amorphous SiO₂ with free OH (rearranged, 2.8 HCl adsorbed per nm²), 1.45 nm² cell
functional: r2SCAN+rVV10
remark: a rebuilt layer, which a real surface needn't reach; from a provisional projection; one patch of a glass that a learned potential made
mean H-O ICOHP (added H bonded to 1 O): -9.38 eV

m-HfO₂, Sn–W complex (Sn_Hf–W_Hf), in its lowest form at each charge
functional: HSE06 hybrid DFT
remark: the supercell may bias an open shell's anisotropy; its two charges lie on unlike sites or axes; not checked against measurements
transition level above the valence band top at a hydrostatic volume change of -1.5% (+2/+1): 2.932 eV
transition level above the valence band top at a hydrostatic volume change of +1.5% (+2/+1): 2.959 eV
transition level above the valence band top at -2% biaxial strain in the (001) plane (+2/+1): 3.066 eV
transition level above the valence band top at +2% biaxial strain in the (001) plane (+2/+1): 2.901 eV
transition level above the valence band top at -1% strain under uniaxial stress along [100] (+2/+1): 2.980 eV
transition level above the valence band top at +1% strain under uniaxial stress along [100] (+2/+1): 2.890 eV